DFT results

- Sc2NH2 in P-3m1: r2SCAN density 3.58 g/cm³, energy above competing phases 5 meV/atom, cohesive energy 4.82 eV/atom, states at Fermi level 0.30 per eV per atom
- GdFe3O6 in Pnma: r2SCAN density 6.34 g/cm³, energy above competing phases 71 meV/atom, cohesive energy 5.67 eV/atom